compound	case	method	remark	top zone-centre optical mode [cm^-1]
AlB2-type NbB2	uniaxial strain ε = +2% along [0001]	PBEsol	without LO-TO splitting	823